Simulation summary

- Ti3Mn2Cu (space group P4/mmm): r²SCAN Ti-3d N(EF) per eV per Ti atom 0.92, Mn-3d N(EF) per eV per Mn atom 0.81, Cu-3d N(EF) per eV per Cu atom 0.17
- orthorhombic SbTi2 (space group Pnma, no. 62): r²SCAN Ti-3d N(EF) per eV per Ti atom 1.01, Sb-5s N(EF) per eV per Sb atom 0.006, Sb-5p N(EF) per eV per Sb atom 0.063
- orthorhombic Ca3Ga4Ge4 (space group Immm, no. 71): r²SCAN Ca-3d N(EF) per eV per Ca atom 0.19, Ga-4s N(EF) per eV per Ga atom 0.13, Ga-4p N(EF) per eV per Ga atom 0.21, Ge-4s N(EF) per eV per Ge atom 0.062, Ge-4p N(EF) per eV per Ge atom 0.20
- tetragonal Eu4F10K (space group I4/m, no. 87): r²SCAN Eu-5d N(EF) per eV per Eu atom 0.005, Eu-4f N(EF) per eV per Eu atom 4.02, F-2p N(EF) per eV per F atom 0.031
- rhombohedral Ni3Sc (space group R-3m, no. 166): r²SCAN Sc-3d N(EF) per eV per Sc atom 0.49, Ni-3d N(EF) per eV per Ni atom 0.74
- monoclinic Fe3Ni2Pt4 (space group C2/m, no. 12): r²SCAN Fe-3d N(EF) per eV per Fe atom 0.56, Ni-3d N(EF) per eV per Ni atom 0.83, Pt-5d N(EF) per eV per Pt atom 0.25
- tetragonal AuRu2Ta (space group P4/mmm, no. 123): r²SCAN Ta-5d N(EF) per eV per Ta atom 0.18, Ru-4d N(EF) per eV per Ru atom 0.78, Au-5d N(EF) per eV per Au atom 0.13
- tetragonal Ga3La2Pd4Sn (space group P-4m2, no. 115): r²SCAN Sn-5p N(EF) per eV per Sn atom 0.35
- tetragonal AgFeGa (space group P4/nmm, no. 129): r²SCAN Fe-3d N(EF) per eV per Fe atom 0.37, Ag-4d N(EF) per eV per Ag atom 0.042, Ga-4s N(EF) per eV per Ga atom 0.071, Ga-4p N(EF) per eV per Ga atom 0.22
- monoclinic DyFeGe2 (space group P2_1/m, no. 11): r²SCAN Dy-5d N(EF) per eV per Dy atom 0.48, Fe-3d N(EF) per eV per Fe atom 0.81, Ge-4s N(EF) per eV per Ge atom 0.031, Ge-4p N(EF) per eV per Ge atom 0.21
- monoclinic Ca4Cu5Sn3 (space group Cm, no. 8): r²SCAN Ca-3d N(EF) per eV per Ca atom 0.30, Cu-3d N(EF) per eV per Cu atom 0.052, Sn-5s N(EF) per eV per Sn atom 0.017, Sn-5p N(EF) per eV per Sn atom 0.29
- tetragonal AcC2 (space group I4/mmm, no. 139): r²SCAN Ac-6d N(EF) per eV per Ac atom 0.51, Ac-5f N(EF) per eV per Ac atom 0.11, C-2p N(EF) per eV per C atom 0.16